[transition-state theory on r2SCAN+rVV10] bare Mo(110) surface, reaction Ru(tmm)(CO)3 → Ru(tmm)(CO)2* + CO* (Ru(tmm)(CO)3 = tricarbonyl(trimethylenemethane)ruthenium) at a full inhibitor layer of butanal (bound by butanal → C4H7O* + ½ H2; 5.9 per nm²), less one molecule per cell,, A = 1.54 nm², P = 10 Pa (remark: not checked against measurements; a spectator ligand has slipped on or left its metal; from a constrained structure, not a true saddle; the inhibitors move aside, over an unknown barrier; the top may be a constrained point on the way into the layer; with estimated vibrations): log10 of the backward rate constant (s⁻¹) at 250 °C = -2.5
[transition-state theory on r2SCAN+rVV10] amorphous Al2O3 with 7.2 OH per nm², reaction O-H* + MoCl5 → O-MoCl4* + HCl at a full inhibitor layer of butyltrihydroxysilane (bound by Si(nBu)(OH)3 + OH* → SiC4H11O3* + H2O; 3.6 per nm²), less one molecule per cell,, 1.11 nm² cell, gas at 10 Pa (remark: not checked against measurements; a product has no bond to the surface, and might desorb; an unconfirmed saddle; one patch of a glass that a learned potential made; the reference layer relaxed to a lower form; the slab has a lower form; with estimated vibrations): log10 of the backward rate constant (s⁻¹) at 400 °C = 11.8
[transition-state theory on optB88-vdW//r2SCAN+rVV10] bare Ru(0001) surface, reaction TiCl4 → TiCl3* + Cl* at a full inhibitor layer of acetylacetone (enol) (bound by Hacac → C5H7O2* + ½ H2; 2.5 per nm²), less one molecule per cell,, A = 1.57 nm², P = 10 Pa (remark: not checked against measurements; from a constrained structure, not a true saddle; other bonds change too; with estimated vibrations): log10 of the backward rate constant (s⁻¹) at 250 °C = 12.5, base-10 logarithm of the reactive sticking coefficient, 250 °C = -0.3
[transition-state theory on optB88-vdW//r2SCAN+rVV10] TiN(111) terminated by a full O overlayer where the next N plane would sit, with one H per three O, reaction O-H* + Hf(NMe2)4 → O-Hf(NMe2)3* + HNMe2 (Hf(NMe2)4 = tetrakis(dimethylamido)hafnium) at a full inhibitor layer of trimethoxy(propyl)silane (bound by Si(nPr)(OMe)3 + H* → SiC5H13O2* + CH4O; 1.8 per nm²), A = 1.62 nm², P = 10 Pa (remark: not checked against measurements; a surface atom is drawn up, over an unknown barrier; an unconfirmed saddle; with estimated vibrations): log10 of the backward rate constant (s⁻¹) at 250 °C = 7.8
[transition-state theory on ωB97M-V//r2SCAN+rVV10] methylated amorphous SiO2 (a model of SiOCH), with 2.8 Si-CH3 and 1.4 OH per nm², reaction O-H* + SiH2(NEt2)2 → O-SiH2(NEt2)* + HNEt2 (SiH2(NEt2)2 = bis(diethylamino)silane) at a full inhibitor layer of (dimethylamino)trimethylsilane (bound by SiMe3(NMe2) + H* → SiC3H9* + C2H7N; 0.7 per nm²), 1.45 nm² cell, gas at 10 Pa (remark: not checked against measurements; a higher saddle may lie on the way; an unconfirmed saddle; one patch of a glass that a learned potential made; the by-product is still bonded; the slab may have a lower form; with estimated vibrations): log10 of the backward rate constant (s⁻¹) at 250 °C = 3.6
[transition-state theory on r2SCAN+rVV10] W(110), with half a layer of O in threefold hollows (2×1), reaction Hf(NMe2)4 → C8H23HfN4* + H* (by C-H scission, on the surface's metal atoms; Hf(NMe2)4 = tetrakis(dimethylamido)hafnium), 1.13 nm² cell, gas at 10 Pa (remark: this method missed its lab check on sticking probabilities; with estimated vibrations): log10 of the backward rate constant (s⁻¹) at 250 °C = 10.1, base-10 logarithm of the reactive sticking coefficient, 250 °C = 0.0
[transition-state theory on rev-vdW-DF2//r2SCAN+rVV10] F-terminated amorphous HfO2 (6.7 F nm⁻²), reaction F* + BuSH → SBu* + HF (BuSH = butanethiol), A = 1.19 nm², P = 10 Pa (remark: this method missed its lab check on sticking probabilities; one patch of a glass that a learned potential made; other bonds change too; the slab has a lower form): log10 of the backward rate constant (s⁻¹) at 250 °C = 6.7
[transition-state theory on optB88-vdW//r2SCAN+rVV10] amorphous Si3N4 with 4.3 NH2 and 4.3 NH per nm², reaction N-H* + HfCp2Cl2 → N-Hf(C5H5)2Cl* + HCl (HfCp2Cl2 = dichlorobis(cyclopentadienyl)hafnium), 1.16 nm² cell, gas at 10 Pa (remark: r2SCAN+rVV10 missed its lab check on sticking probabilities; its edge-sharing tetrahedra may be unusually reactive; one patch of a glass that a learned potential made; the adsorbed by-product has given its proton to another atom; the slab has a lower form): log10 of the backward rate constant (s⁻¹) at 250 °C = 5.4